formula; symmetry; system; functional; remark; result
Be4CdTe5; I-4m2; -; PBEsol; -; Debye characteristic temperature from elastic data 276.6 K
ordered ScSi1.5Ge0.5; R-3m; -; AM05; -; formation energy per atom -0.37 eV per atom
PbZn3TeS3; Pm; -; BEEF-vdW; -; atomic volume 25.6 Å³/atom
Ti2GaGe3; Amm2; +2.4% biaxial strain in the (001) plane; PET-OMAD-S (machine-learned potential); -; "strain-induced change in total energy 14.13 meV/atom; average of the two in-plane principal stresses (tension taken as positive) 5.755 GPa"
Mn2CoGa; F-43m; +0.8% biaxial strain in the (111) plane; PBEsol; "doubtful; without LO-TO splitting"; maximum zone-center phonon frequency (no LO-TO splitting) 289 1/cm
PtPbF6; R-3; -; PBEsol; -; "harmonic mean of the directional hole effective masses 2.217 mₑ; Hill shear modulus 9.07 GPa; polycrystalline Young's modulus (Hill) 21.60 GPa; stiffness matrix element C11 19.79 GPa; stiffness matrix element C12 0.40 GPa"
ordered Mg0.5Hg0.5Se; P3m1; -; MS-PBEl; -; formation energy per atom -0.74 eV per atom
Cs2Hg3Ti2S8; P-1; -; r²SCAN+rVV10; doubtful: it includes the strain energy of another functional's geometry; formation energy per atom -1.08 eV per atom
BaAgBiSe3; P21/m; -; MS2; doubtful: it includes the strain energy of another functional's geometry; formation energy per atom -0.93 eV per atom
MnNiPdO6; P312; -; MS2; -; net magnetization 0.33 μ_B/atom
ordered AlP0.4As0.6; I-4m2; -; r2SCAN; -; atomic volume 21.9 Å³/atom
Ba2ZrNbO6; Fm-3m; at 2 GPa; HSEsol; -; D(E) averaged from about 0.2 eV below to about 0.2 eV above EF 0.188 states/eV per atom